Simulation summary

Q: What does r²SCAN give for lanthanum disulfide (space group Pnma, No. 62) (at 300 K)?
A: The cubic forces at classical thermal displacements percent of harmonic is 17, the four phonon percent of heat carrying phonons scattering is 5 and the tunnelling percent of conductivity is 7.

Task: estimate the r2SCAN+U result for cobalt carbonate (space group Pnma, No. 62) (at 600 K).
Answer: lattice thermal conductivity 3.3 W/(m K), isotopically pure lattice thermal conductivity 3.3 W/(m K), lattice thermal conductivity in 100 nm grains 2.9 W/(m K), lattice thermal diffusivity 0.94 mm²/s, isochoric heat capacity 3.54 MJ/(m³ K) and heat capacity weighted anharmonic linewidth percent of frequency 3.9

Q: What does r²SCAN give for PdPtF6 (space group R-3, No. 148) (at 300 K)?
A: The cubic forces at classical thermal displacements percent of harmonic is 17, the four phonon percent of heat carrying phonons scattering is 12 and the tunnelling percent of conductivity is 3.

Q: What does r²SCAN give for Zr2Te (space group Pnma, No. 62) (at 600 K) (remark: metallic, and in good metals electrons carry most of the heat; the lattice part leaves out scattering by electrons, so may be too high)?
A: The lattice thermal conductivity (a) is 1.7 W/(m K), the lattice thermal conductivity (b) is 2.9 W/(m K) and the lattice thermal conductivity (c) is 2.0 W/(m K).